crystal & symmetry & measured & theory & result \\
\hline
Rh$_{2}$LaP$_{2}$ (103) & No. 129 & - & r2SCAN meta-GGA & surface energy 1.14 J/m2 \\
Ga$_{2}$NiO$_{4}$ & No. 91 & - & r2SCAN meta-GGA & volume 10.1 Å³/atom \\
BeSiSb$_{2}$ & No. 122 & - & HSE06 hybrid DFT & magnetic moment 0.00 μB/atom \\
pyrochlore Ti$_{2}$Lu$_{2}$O$_{7}$ & - & density = 7290 kg/m³ & r2SCAN meta-GGA & density 7.41 g/cm³; energy above competing phases 19 meV/atom; cohesive energy 7.04 eV/atom \\